Computed values

HSE06+D3(BJ)//r2SCAN+rVV10 predicts that a 2-atom Ag cluster on Si(100)-(2×1), with one H on each dimer atom (unreacted with the surface) (remark: the same calculation in r2SCAN+rVV10 missed its lab check) has an energy of the heaped or upright form less the flat-lying form of 0.23 eV. RPBE-D3//r2SCAN+rVV10 gives HCl on amorphous Si₃N₄ with fluorine at 4.3 per nm² and NH at 4.3 per nm² (molecularly adsorbed at 0.86 per nm²) (remark: not checked against measurements; one small patch, and a learned potential made the glass; the surface is metastable, as it has a lower form) an adsorption energy, negative when adsorption is favourable of -0.45 eV. HSE06 ΔSCF on r2SCAN geometries predicts that a pair made of magnesium on the hafnium site and a vacancy on the oxygen sublattice in HZO (HfZrO₄) in Pc (polar orthorhombic phase, Hf and Zr in alternate (001) planes, charge 0, on the O site with 2 Hf at 2.04 to 2.13 Å and 1 Zr at 2.17 Å, atom: Mg with 6 O at 2.04 to 2.42 Å, part of the defect) (remark: such values missed their lab check, which had only other elements; the frozen core may make Mg's shifts 10 to 20% too large) has a Mg 2p BE shift referenced to the magnesium-on-hafnium defect with charge -2 of 0.46 eV. ωB97X-D3(BJ) gives gaseous CoCl2⁺ (quintet, cation of: cobalt dichloride) a zero-point energy EZP of 0.066 eV. HSE06 ΔSCF on r2SCAN+rVV10 geometries gives a C atom (in C7H18NSi, which has no bond to the surface; bonded to 2 H, N and C; one of 2 alike) of reacted trimethyl(pyrrolidino)silane (turned into C7H18NSi (with H from the slab, with no bond to the surface)) on amorphous SiO₂ with a surface OH density of 4.1 nm⁻² (surface coverage 0.69 nm⁻²) (remark: not checked against measurements; one small patch, and a learned potential made the glass; the surface is metastable, as it has a lower form; other products may be lower) a core-level C 1s binding-energy shift (relative to C bonded to 2 H, N and C in gaseous SiMe3(NC4H8)) of 0.74 eV. r2SCAN+rVV10 gives a freestanding (111)-oriented HfO₂ thin film 5 cation layers thick, cut from the ferroelectric orthorhombic Pca2_1 phase (polar c axis, coverage of 2 H₂O per 45 Å² on each face) (remark: not checked against measurements) a layer-averaged bond length for cation layer 1 (layer 1 at the positive polar face) of 2.102 Å, a layer-averaged bond length for cation layer 2 (layer 1 at the positive polar face) of 2.114 Å, a layer-averaged bond length for cation layer 3 (layer 1 at the positive polar face) of 2.119 Å, a layer-averaged bond length for cation layer 4 (layer 1 at the positive polar face) of 2.121 Å and a layer-averaged bond length for cation layer 5 (layer 1 at the positive polar face) of 2.119 Å. LAK on r2SCAN geometries predicts that an In atom (with a share of the trapped electrons; neighbours O at 2.05, 2.19, 2.25 and 2.27 Å; nearest metal Zn at 2.93 Å; 1.76 Å from the defect) at an O vacancy (charge 0; the missing O was bonded to 2 In and 1 Zn; nearest metals Zn at 1.7 Å, In at 1.8 Å, In at 2.3 Å, Ga at 3.2 Å and Ga at 3.2 Å) in amorphous InGaZnO4 (cooled at 270 K/ps) (remark: such values missed their lab check, which had only other elements; a learned potential made the glass) has an indium-115 quadrupolar coupling C_Q of -281 MHz and a quadrupolar asymmetry of 0.66. DFT (PBEsol) gives B20 CoSi(001)/TiN(111) CSL heterointerface (Ti-terminated TiN) with interstitial C (1 solute per 1.15 nm², 6:15 surface unit cell match, twist angle 0°, TiN strain 1.5% and -2.4%) (remark: not checked against measurements; an idealized interface, with no sites tried inside the TiN; the interface was relaxed in a higher electronic state) a segregation energy of the most favorable segregation site, with respect to an interstitial site in bulk CoSi (negative for binding) of -4.03 eV.